DFT results

According to HISS, a Ga vacancy near the interface of pseudomorphic Al0.5Ga0.5N on GaN(0001) (1.6 Å into the Al0.5Ga0.5N from interface 1, the Ga face, (0001), of GaN against Al0.5Ga0.5N, at a site bonded to 4 N) (remark: one site in one model; the same calculation in HSE06 missed its lab check) has an E(0/-1) − E_V, with E_V of GaN of 1.68 eV, an E(-1/-2) − E_V, with E_V of GaN of 2.18 eV and an E(-2/-3) − E_V, with E_V of GaN of 2.66 eV.
At the DFT (r2SCAN) level, C on Ga's site with added H near the interface of Al2O3 on GaN(0001) (Al₂O₃/GaN interface 1, gallium-polar (0001) orientation of the GaN, 1.3 Å into the GaN) (remark: one site in one model; one charge is only metastable; the passivant doesn't stay bonded at the defect; includes a wider rearrangement of the stack; the same calculation in HSE06 missed its lab check) shows an E(0/-2) − E_V, with E_V of GaN of 2.91 eV and an E(-1/-2) − E_V, with E_V of GaN of 2.67 eV.
At the TASK level, H_i at the Si₃N₄/GaN interface for both polarities of GaN (depth 1.0 Å in amorphous Si₃N₄ from interface 1 (Ga-polar (0001) GaN/a-Si₃N₄), q = +1: bonded to 1 N, q = -1: bonded to 1 Si) (remark: one site in one model; a metastable level in HSE06; the defect moves or rebonds away from this site; the same calculation in HSE06 missed its lab check) shows an E(0/-1) − E_V, with E_V of GaN of 0.79 eV.
According to HISS, a Ga vacancy near the interface of pseudomorphic Al0.25Ga0.75N on GaN(0001) (1.0 Å into the Al0.25Ga0.75N from interface 2, the N face, (000-1), of GaN against Al0.25Ga0.75N, at a site bonded to 4 N) (remark: one site in one model; the defect moves or rebonds away from this site; not converged with the cell's size; the same calculation in HSE06 missed its lab check) has an E(+4/+3) − E_V, with E_V of GaN of 0.45 eV and an E(+3/0) − E_V, with E_V of GaN of 1.01 eV.